crystal	space group	method	result	experiment
F1 O2 Se1 Tl1	P21/m, no. 11	r²SCAN	theoretical density 5.655 g/cm³; average nearest-neighbor distance 1.939 Å; lattice parameter a 4.577 Å; lattice parameter b 6.170 Å; c 7.246 Å; lattice parameter β (conventional cell) 106.4 degrees	-
Si2 Te5	C2/m, no. 12	r²SCAN	theoretical density 4.971 g/cm³; average nearest-neighbor distance 2.639 Å; lattice parameter a 13.24 Å; lattice parameter b 4.762 Å; c 8.898 Å; lattice parameter β (conventional cell) 124.2 degrees	-
Bi2 C2 Ga1 In1 O2	P3m1, no. 156	GGA-PBEsol	theoretical density 8.680 g/cm³; average nearest-neighbor distance 2.159 Å; lattice parameter a 3.562 Å; c 11.47 Å; average nearest-neighbor distance at the 6-coordinate Bi site 2.530 Å	-
SnO	Pnma	r2SCAN+rVV10	theoretical density 5.849 g/cm³; average nearest-neighbor distance 2.120 Å; lattice parameter a 11.76 Å; lattice parameter b 3.327 Å; c 3.910 Å; average nearest-neighbor distance at the 3-coordinate Sn site 2.134 Å	SnO (tetragonal, P4/nmm): density = 6.446 g/cm³ (273 K)